Calculated properties

## ordered Ta0.5Nb0.5C (space group No. 187)
SevenNet-0 (machine-learned potential) results
elastic stiffness constant C44: 77.47 GPa
VRH Poisson's ratio: 0.318
polycrystalline longitudinal elastic wave velocity vl: 6.228 km/s
aggregate shear-wave velocity VS: 3.218 km/s
θD from the mean sound velocity: 471.8 K

## Sn3Si2Ge (space group No. 119)
GFN1-xTB (tight binding) results
elastic stiffness constant C44: 26.39 GPa
highest Γ-point phonon frequency of the simulation cell: 347.5 cm^-1
excess enthalpy over a mechanical mixture of I-4m2 SnGe and I-4m2 SnSi: -23.04 meV atom⁻¹
VRH Poisson's ratio: 0.352
empirically predicted hardness HV: 3.250 GPa
polycrystalline longitudinal elastic wave velocity vl: 4.413 km/s

## FePt2Ni4 (space group R-3m)
SevenNet-l3i5 (machine-learned potential) results
elastic stiffness constant C44: 54.63 GPa

## FeCo4 (space group I4/mmm)
SevenNet-0 (machine-learned potential) results
elastic stiffness constant C44: 123.7 GPa
VRH Poisson's ratio: 0.280
polycrystalline longitudinal elastic wave velocity vl: 5.573 km/s
aggregate shear-wave velocity VS: 3.080 km/s
θD from the mean sound velocity: 462.2 K